First-principles data

According to r2SCAN meta-GGA, CaRu$_2$O$_6$ in P$\bar{3}$1m has a calculated E$_{LUMO}$ − E$_{HOMO}$ of 0.000 eV.
According to DFT (PBEsol), O substituting for Cl in K4HClBr2 in P2/m (1 in 4) has a substitution energy E$_{sub}$ of 3.02 eV.
At the r2SCAN meta-GGA level, a Cl-for-S substitution (ClS) (site 7 of 8) in MgZn$_3$S$_4$ in P3m1 (site fraction 1/24) shows a unit cell dimension a of 3.859 Å, a c-axis length of 25.43 Å, a mean dopant–neighbour distance over the 4 closest atoms of 2.584 Å and a change in average atomic volume of 0.947 %.
At the DFT (PBEsol) level, Zr$_6$GaBi$_2$(10$\bar{1}$0) in P$\bar{6}$2m (6.6 Å thick) shows a WF of 3.80 eV.
At the MS-B86bl level, Ga substituting for Al (4-fold site) in La2PdAl2 in C2/m (1 in 12) (remark: doubtful: it includes the strain energy of another functional's geometry) shows a substitution energy E$_{sub}$ of -0.19 eV.
According to r2SCAN meta-GGA, a neutral vacant Cu site (VCu) in Co$_2$CuAl$_2$ in I4/mmm (periodic cell with 25 atoms) has a DOS within ~0.4 eV of E$_F$ of 0.600 states/eV per atom, a near-E$_F$ spin polarization of -52.37 %, a net spin magnetic moment per cell of 14.36 μ_B and a maximum local spin moment of 1.606 μ_B.
According to MACE-MPA-0 (machine-learned potential), Sr$_2$PdCuAs$_2$ in P$\bar{6}$m2 (remark: without LO-TO splitting) has an ω$_{max}$(Γ) of 183 cm⁻¹.
According to PBEsol+SOC, a neutral Ta-on-Ti antisite in TiTaMoRu in F-43m (32-atom cell) has a DOS within ~0.4 eV of E$_F$ of 0.621 states/eV per atom.
At the DFT (PBEsol) level, a neutral vacant Ta site (VTa) in Ta$_4$CoAl in P4/mcc (periodic cell with 24 atoms) shows a DOS within ~0.4 eV of E$_F$ of 0.880 states/eV per atom.
At the HSE06 hybrid DFT level, full-Heusler HfNi$_2$Sn(110) in Fm$\bar{3}$m (11.0 Å thick) shows a DOS within ~0.2 eV of E$_F$ of 0.428 states/eV per atom.
At the DFT-LDA level, Ga$_4$B$_2$P$_4$SbAs in C222 (remark: doubtful: it includes the strain energy of another functional's geometry) shows a ΔE$_f$ of -0.08 eV per atom.
At the BEEF-vdW level, the (11-20) surface of UAuSn in P63/mmc (10.0 Å film) (remark: doubtful: it includes the strain energy of another functional's geometry) shows a surface energy σ of 0.83 J/m^2.